Calculated properties

compound	space group	case	method	remark	result
Sr2Cu2ZrSe5	C2/m	-	r2SCAN+rVV10	-	lowest antisite pair formation energy 1.13 eV
BaZnAs2O7	P21/c	-	r2SCAN meta-GGA	-	formation energy -1.90 eV/atom
Rb2Zn3F8	C2/m	-	HSE06 hybrid DFT	-	calculated minimum direct band gap 6.79 eV
Cu16Al32F	I-42m	treated as non-magnetic	r2SCAN meta-GGA	-	formation energy -0.21 eV/atom
YCu9Sn2(001)	P4/mbm	-	r2SCAN meta-GGA	on the Cu side of (001), next to Cu	E_a(CO2* dissociation, r2SCAN) 0.84 eV; r2SCAN activation energy for CO2 dissociation from the gas phase 0.518 eV; r2SCAN dissociative adsorption energy of CO2 (adjacent fragments) 0.20 eV; r²SCAN transition state energy for dissociative chemisorption of CO2 0.52 eV
LiEuCu2Ge2	P-3m1	-	r2SCAN meta-GGA	-	mass per unit volume 6.88 g/cm^3; decomposition energy ΔE_d (compound minus competing phases) 18 meV atom⁻¹; crystal binding energy relative to isolated atoms 3.65 eV/atom; DOS at E_F 0.51 per eV per atom
HfGe2	Cmcm	-	r2SCAN meta-GGA	-	weighted surface energy of the Wulff shape 1.19 J m-2; percentage of total facet area from the dominant form in the equilibrium morphology 29 %; flatness of the minimum-surface-energy crystal shape 1.22; elongation of the Wulff polyhedron 1.07; sphericity (Wulff construction) 0.94; formation energy ΔE_f for a 5 nm crystallite -0.311 eV/atom
Na2CoGeO4	Pc	-	r2SCAN+U	-	G 27 GPa; tensile modulus 73 GPa
GeSb4Se7	P-3m1	-	HSE06 hybrid DFT	-	calculated minimum direct band gap 0.39 eV; calculated band gap including spin-orbit coupling 0.27 eV
TiW3	Fm-3m	compare: mixture	PBEsol against the same mixture relaxed again	-	PBEsol energy relative to the mixture of competing phases 24 meV atom⁻¹
Pt5GaP(111)	P4/mmm	-	r2SCAN meta-GGA	-	specific surface energy 1.58 J m-2
Zr3N	R-3c	compare: mixture	DFT (PBEsol)	-	band gap calculated with the PBEsol functional 0.00 eV